Simulation summary

* NaMgBO3 (No. 15), neutral Mg_Na center, 36-atom simulation cell, with respect to the elemental phases: GGA-PBEsol defect formation energy 2.12 eV
* ordered PdSi0.5Ge0.5 (No. 26): GGA-PBEsol density 8.573 g/cm³, mean distance to the nearest neighbour 2.451 Å, lattice constant a 3.517 Å, lattice constant b 6.146 Å, lattice constant c 5.620 Å, mean distance from Si to its 8 nearest neighbours 2.610 Å
* ordered Mg0.75Zn0.25O (No. 12), (010)-oriented surface, 7.5 Å thick: HSE electron affinity 2.78 eV
* WTiC2 (R-3m), (10-10) surface, 3.5 Å film: DFT-LDA surface energy 3.21 J/m2
* AlCl3 (No. 12), neutral Li_i center, (001) biaxial strain ε = +2.4%, 32-atom cell, Cl-rich limit: DFT-LDA (remark: doubtful: it includes the strain energy of another functional's geometry) defect formation energy 0.27 eV
* trigonal Se, neutral H_i center, 27-atom simulation cell, with respect to the elemental phases: SevenNet-0+D3(BJ) (machine-learned potential) defect formation energy 0.35 eV
* MoTe2, sheet: SCAN ionization energy 4.99 eV
* cubic Laves phase HfZn2, neutral H_i center, 24-atom simulation cell, Zn-rich chemical potentials: r²SCAN (remark: doubtful: it includes the strain energy of another functional's geometry) defect formation energy -0.24 eV
* GaS, neutral S vacancy in a sheet, 36-atom cell, Ga-rich: MACE-MPA-0 (machine-learned potential) defect formation energy 1.25 eV
* Cu2GaBSe4 (No. 82), (100)-oriented surface, 13.3 Å thick: DFT-LDA electron affinity 5.17 eV
* CdMnCl4, ultrathin sheet: GGA-PBEsol largest spin moment on one atom 4.430 μB
* WTiO4 (I-4m2): GGA-PBE energy of formation -2.38 eV/atom
* InGaSSe (P3m1), Br substituting for S (next to 3 In), 1 in 8: RPBE+D3 (remark: doubtful: the moment doesn't fit the electron count, so bands are partly filled on this k-mesh) net spin moment of the cell 0.558 μB, largest spin moment on one atom 0.053 μB
* Hf4NbC5 (I4/mmm): PW91 density of states within about 0.4 eV of the Fermi level 0.213 states/eV per atom
* MgSnSSe (No. 160), (11-20)-oriented surface, 5.9 Å thick: GGA-PBE calculated band gap 1.71 eV
* SnSi2Ge3 (Pmn21): GGA-PBE lattice constant a 4.109 Å, lattice constant b 12.29 Å, lattice constant c 5.792 Å, density 4.459 g/cm³, mean distance to the nearest neighbour 2.444 Å, shortest distance between two atoms other than H 2.363 Å